Simulation summary

rhombohedral Li7Ti2S6 (R-3, No. 148)
functional: r²SCAN
cell volume per atom: 15.7 A^3/atom

tetragonal Nb2VO3 (P4/mmm, No. 123)
functional: r²SCAN
D_calc: 6.64 g/cm^3
energy above the convex hull of competing phases: 39 meV atom⁻¹
cohesive energy: 6.54 eV atom⁻¹
D(E_F): 0.40 per eV per atom

tetragonal MgPtMoO6 (P42nm, No. 102)
functional: r²SCAN
net spin moment: 0.00 μ_B/atom

tetragonal RuIr2O6 (P42/mnm, No. 136), double counting: following, bands: pbesol, kelvin: 600
functional: PBEsol+DMFT at 600 K, paramagnetic
DMFT bandgap E_g in the PM phase: 0.0 eV
DMFT mass enhancement 1/Z: 1.19
coefficient of the T-linear electronic heat capacity per formula unit in DMFT: 17.4 mJ/(mol K²)
DMFT long-time local moment along one axis in the paramagnetic state, maximum over sites: 0.30 μB
largest instantaneous local magnetic moment along one axis from DMFT: 1.43 μB